Computed values

With r2SCAN, we obtain for a (11$\bar{2}$0)-oriented surface of CdIn$_2$Pd$_2$ (P$\bar{3}$m1) (remark: on (11−20), S next to Cd, H to Pd) an energy barrier for H$_2$S dissociation from the molecularly adsorbed state (r²SCAN) of 0.26 eV and an E$_{TS}$(H$_2$S dissociation, r²SCAN) of -0.022 eV.
Calculations on Al$_2$O$_6$Sr$_3$ (R32) with r2SCAN yield a ΔH$_f$ of -3.18 eV per atom. Experiment gives Al2O6Sr3 (Pa-3) a formation enthalpy of -3544.7 kJ/mol (298 K).